With r2SCAN, we obtain for Si3P4 in C2/m, no. 12 a volume of 24.2 Å³ per atom.
Calculations on SnCdAgLiSe4 in I-4, no. 82 (temperature: 300, mass of: Li, mass: 8.0) with Boltzmann equation in PET-MAD, on a structure that the potential relaxed and DFT didn't, with Li's mass set to 8 yield a mean phonon thermal conductivity at room temperature from ML-potential Boltzmann transport with mass substitution on one element of 1.42 W/m·K, a lattice thermal conductivity along the most conductive direction at room temperature from the Boltzmann transport equation (machine-learned potential, atomic mass of one element changed) of 1.49 W/m·K, a lowest directional κL at room temperature from the phonon Boltzmann transport equation using a machine-learning interatomic potential, with one element's mass modified of 1.28 W/m·K, a lattice thermal conductivity anisotropy ratio κ_max/κ_min at room temperature (BTE, machine-learned potential, one element's mass changed) of 1.16, an average isotopically pure lattice thermal conductivity at room temperature (BTE, machine-learning potential, atomic mass of one element changed) of 1.43 W/m·K and a mean relative phonon linewidth at room temperature (BTE, machine-learning potential, one element's mass changed) of 2.92 %.
Calculations on the (10-10) surface plane of bismuth sulfide (Bi2S3) in P6_3mc, no. 186 with r2SCAN+rVV10 yield a surface energy γ of 0.49 J/m^2.
Calculations on mercury beryllium iodide (HgBe5I12) in P1, no. 1 with HSE06 yield a lattice contribution to the thermal conductivity at room temperature, maximum over all directions (Boltzmann transport, HSE06) of 0.29 W/m·K.
Calculations on ScBiTeO6 in P2_12_12_1, no. 19 with PBEsol yield a formation energy per atom of -1.90 eV atom⁻¹.
Calculations on BaFe2S3 in Pmc21 with r2SCAN yield a bulk modulus K of 41 GPa.
Calculations on LiCaMgFeO4 in P21/m with a symmetry test for polarity (on r2SCAN+U+rVV10's structure) yield a theoretical polarization switching field of 0 MV/cm.
Calculations on lead bismuth tin telluride (Pb5Bi4Sn2Te13) in P-1, no. 2 (temperature: 600, bands: hse06, carriers: electrons, doping: 19) with strained cells' levels (r2SCAN, without spin-orbit coupling) yield a conduction-band deformation potential of 1.3 eV.